First-principles data

compound	space group	system	theory	remark	formation energy [eV per atom]	experiment
tetragonal ordered Hf<sub>0.5</sub>Zr<sub>0.5</sub>Zn	#99	-	PBE	-	-0.16	-
low cristobalite (silicon(IV) oxide)	-	-	PBE	doubtful: it includes the strain energy of another functional's geometry	-2.69	formation enthalpy -907.8 kJ/mol (alpha cristobalite, 298 K)
rhombohedral Sc<sub>3</sub>InGa<sub>2</sub>N<sub>6</sub>	#146	-	MACE-MPA-0 (machine-learned potential)	-	-0.99	-
Mn2CoNiP2	P21/m	-	PBEsol	-	-0.68	-
rhombohedral Sb<sub>2</sub>SeTe<sub>2</sub>	#160	free-standing 2D crystal, 1 layer thick	LDA	doubtful: it includes the strain energy of another functional's geometry	-0.08	-
tetragonal SrCaAu<sub>4</sub>O<sub>8</sub>	#82	-	PBEsol	-	-1.17	-
Mg2AgZn	Fm-3m	-	PBE	-	-0.16	-
hexagonal TaSe<sub>2</sub> (tantalum(IV) selenide)	#194	free-standing 2D crystal, 1 layer thick	SevenNet-l3i5 (machine-learned potential)	doubtful: it includes the strain energy of another functional's geometry	-0.81	-
half-Heusler TaFeSb	-	-	LAK	doubtful: it includes the strain energy of another functional's geometry	0.05	-
cubic strontium difluoride	#225	-	WC	-	-4.15	formation enthalpy -1217.1 kJ/mol (cubic, 298 K)
monoclinic Ti<sub>5</sub>NiBPbSi	#6	-	MS2	doubtful: it includes the strain energy of another functional's geometry	-0.36	-
monoclinic ordered Cd<sub>0.6</sub>Zn<sub>0.4</sub>S	#8	-	r2SCAN+D3(BJ)	doubtful: it includes the strain energy of another functional's geometry	-0.90	-
ZnO	F-43m	-	TPSS	doubtful: it includes the strain energy of another functional's geometry	-1.42	ZnO (wurtzite, P63mc): formation enthalpy -350.5 kJ/mol (298.15 K)
orthorhombic Al<sub>2</sub>In<sub>2</sub>AsSb<sub>3</sub>	#35	-	PBE+D3(BJ)	-	-0.09	-
monoclinic AlGaO<sub>3</sub>	-	-	r²SCAN	doubtful: it includes the strain energy of another functional's geometry	-2.63	-
orthorhombic W<sub>2</sub>MoO<sub>9</sub>	#65	-	PBE	-	-2.06	-
rhombohedral LaY<sub>2</sub>AlO<sub>6</sub>	#146	-	r²SCAN	-	-3.57	-
monoclinic HfZr<sub>3</sub>Se<sub>4</sub>S<sub>4</sub>	#5	-	r²SCAN	-	-1.55	-
K2Zn6O7	P42/mnm	-	PBEsol	-	-1.46	-
hexagonal LaNiSnH<sub>2</sub>	#194	-	MACE-MPA-0 (machine-learned potential)	-	-0.63	-
AsBrCd$_2$	R3m, no. 160	-	PET-OMat-S+D3(BJ) (machine-learned potential)	-	-0.33	-
MgGeO2	P21/m	-	PBE	-	-1.75	-
Al6P3Sb2As	Pm	-	PET-MAD-S 1.6 (machine-learned potential)	-	-0.50	-
orthorhombic Ti<sub>2</sub>V<sub>2</sub>Si<sub>3</sub>Ge	#42	-	PBE	-	-0.37	-